r²SCAN+rVV10 gives a single Pb adatom on monolayer 1T-ZrS2 (remark: may depend on the cell and k-mesh) a distance to the nearest S atom (at its lowest site) of 2.69 Å, a height above the clean surface's outermost atom (at its lowest site) of 1.67 Å, a Bader charge (at its lowest site) of 1.08 e and a magnitude of its Hirshfeld spin moment (at its lowest site) of 0.02 μB. r²SCAN+rVV10 gives a single sodium adatom supported on monolayer PtS$_2$ in the 1T phase (remark: may depend on the cell and k-mesh) a distance to the nearest S atom (at the easiest hop's saddle) of 2.71 Å, a height above the clean surface's outermost atom (at the easiest hop's saddle) of 2.05 Å, a Bader charge (at the easiest hop's saddle) of 0.90 e and a magnitude of its Hirshfeld spin moment (at the easiest hop's saddle) of 0.01 μB. r²SCAN+rVV10 gives a single S adatom on monolayer WS2 a distance to the nearest S atom (at its lowest site) of 1.93 Å, a height above the clean surface's outermost atom (at its lowest site) of 1.88 Å, a Bader charge (at its lowest site) of -0.15 e and a magnitude of its Hirshfeld spin moment (at its lowest site) of 0.00 μB.